Simulation summary

crystal  system  theory  remark  result
third transition state in the aqueous cleavage of the Si-C bond of SiF3-CF3 (a cluster model of a low-k film, as made or after a plasma) by HF2⁻  3 further explicit waters, etchant at 1 mol/L, associative path; at this point: Si-C breaks and 2 H transfers  B3LYP-D4/C-PCM  -  internuclear distance of the scissile Si–C bond to the leaving group 2.928 Å; modulus of the imaginary frequency ωi 120 cm^-1
transition state of the gas-phase reaction Hf(N(CH3)2)3Cp + SiH(NH2)3 → HfH(N(CH3)2)3 + Si(NH2)3(cyclo[CHCHCHCHCH])  singlet path; second reactant: a molecular model of a hydride on nitride; surface modeled: silicon nitride  ωB97X-D3(BJ)  another of the model's groups binds in the highest saddle, which may lie too low  Si-C distance (forming bond) 2.09 Å; Mayer bond index for the forming Si-C bond 0.74
reactant complex of the gas-phase reaction MoH2Cp2 + Si(CH3)(OSiH3)3 → MoH2(CH3)Cp + Si(OSiH3)3(cyclo[CHCHCHCHCH])  singlet; second reactant: a molecular model of a methyl; surface modeled: a low-k organosilicate  ωB97X-D3(BJ)  -  separation of the silicon and carbon atoms between which the reaction forms a bond 4.27 Å; Mayer bond order of the Si–C bond formed in the reaction 0.00
wet-etch intermediate for aqueous cleavage of the Si-C bond in Si(CH₃)(OH)₂-CH₃, a cluster model of carbon-doped oxide low-k, by HF₂⁻  3 further explicit waters, etchant at 1 mol/L, associative path; at this point: adduct  B3LYP-D4/C-PCM  -  internuclear distance of the scissile Si–C bond to the leaving group 1.878 Å; Si–F bond distance (new bond) 1.768 Å; new bond–leaving group bond angle 94 degrees